Computed values

Al(CH2CHCH2)(CH3)2 adsorbed on Al-terminated NiAl(100) by detailed balance with unit sticking on rev-vdW-DF2 (remark: this method missed its lab check on binding energies) → log10 of the desorption rate constant in s⁻¹ (200 °C) -8.9, log10 of the desorption rate constant in s⁻¹ (300 °C) -3.9, log10 of the desorption rate constant in s⁻¹ (400 °C) -0.5
Al(CH₃)ClI on Al/Cu-terminated θ-CuAl₂(101) by detailed balance with unit sticking on rev-vdW-DF2 (remark: this method missed its lab check on binding energies) → log10 of the desorption rate constant in s⁻¹ (200 °C) 1.3, log10 of the desorption rate constant in s⁻¹ (300 °C) 4.0, log10 of the desorption rate constant in s⁻¹ (400 °C) 5.9
CH₂CHCHCH₂ on the Al-terminated (101̄1) surface of Ni₂Al₃ by detailed balance with unit sticking on optB88-vdW//rev-vdW-DF2 (remark: the same calculation in rev-vdW-DF2 missed its lab check on binding energies) → log10 of the desorption rate constant in s⁻¹ (200 °C) -9.1, log10 of the desorption rate constant in s⁻¹ (300 °C) -4.4, log10 of the desorption rate constant in s⁻¹ (400 °C) -1.1